Calculated properties

Crystal  Symmetry  Method  Result  experiment
RbClF  I4/mmm  DFT (r2SCAN)  theoretical density 3.13 g/cm³; energy above the convex hull of competing phases -21 meV atom⁻¹; cohesive energy 2.98 eV/atom  -
trichlorine nitride  P63  optB86b-vdW  theoretical density 2.16 g/cm³; energy above the convex hull of competing phases 499 meV atom⁻¹  NCl3 (Pnma): density = 2.05 g/cm³ (single crystal, measured density)
CdSiP2  Pmc21  r²SCAN+rVV10  theoretical density 3.98 g/cm³; energy above the convex hull of competing phases 55 meV atom⁻¹; cohesive energy 3.53 eV/atom  CdSiP2 (chalcopyrite, I-42d): density = 4 g/cm³
La7Sn2Sb5  I4/mmm  r²SCAN+rVV10  theoretical density 6.18 g/cm³; energy above the convex hull of competing phases 82 meV atom⁻¹; cohesive energy 4.88 eV/atom; N(EF) 0.54 per eV per atom  -
Cs2Au  Cmcm  DFT (r2SCAN)  theoretical density 4.24 g/cm³; energy above the convex hull of competing phases 34 meV atom⁻¹; cohesive energy 1.81 eV/atom; N(EF) 0.62 per eV per atom  -
stannite-type Cu2HgGeTe4  -  r²SCAN+rVV10  theoretical density 6.71 g/cm³; energy above the convex hull of competing phases 0 meV atom⁻¹; cohesive energy 3.01 eV/atom; N(EF) 0.03 per eV per atom  density = 6.783 g/cm³ (stannite, 300 K, X-ray)
Yb2AlGe2  P4/mbm  DFT (r2SCAN)  theoretical density 8.21 g/cm³; energy above the convex hull of competing phases 0 meV atom⁻¹; cohesive energy 3.79 eV/atom; N(EF) 0.86 per eV per atom  -
Li2MgIrGe  R3m  DFT (r2SCAN)  theoretical density 6.90 g/cm³; energy above the convex hull of competing phases 29 meV atom⁻¹; cohesive energy 3.58 eV/atom; N(EF) 0.16 per eV per atom  -
Ba3Rh2Ge2  I4/mmm  DFT (r2SCAN)  theoretical density 5.26 g/cm³; cohesive energy 4.17 eV/atom  -
cobalt triphosphide skutterudite  -  DFT (r2SCAN)  theoretical density 4.44 g/cm³; energy above the convex hull of competing phases -122 meV atom⁻¹; cohesive energy 4.23 eV/atom; N(EF) 0.01 per eV per atom  density = 4.41 g/cm³ (skutterudite, 298 K, X-ray density)
CsLaSe2  R-3m  r²SCAN+rVV10  theoretical density 4.99 g/cm³; energy above the convex hull of competing phases -126 meV atom⁻¹; cohesive energy 4.70 eV/atom  -
Li4Ni3FeO8  P-1  r²SCANh  theoretical density 4.76 g/cm³  -
Li4Zn7Sn3P10  C2  r²SCAN+rVV10  theoretical density 4.22 g/cm³; energy above the convex hull of competing phases 24 meV atom⁻¹; cohesive energy 3.10 eV/atom  -
Cs2AlBS4  C2  r²SCAN+rVV10  theoretical density 3.20 g/cm³; energy above the convex hull of competing phases 40 meV atom⁻¹; cohesive energy 4.25 eV/atom  -
ZnAl  P4/nmm  DFT (r2SCAN)  theoretical density 5.06 g/cm³; energy above the convex hull of competing phases 22 meV atom⁻¹; cohesive energy 2.51 eV/atom; N(EF) 0.27 per eV per atom  -
Ba8Pt  I4/mmm  DFT (r2SCAN)  theoretical density 3.99 g/cm³; cohesive energy 2.67 eV/atom  -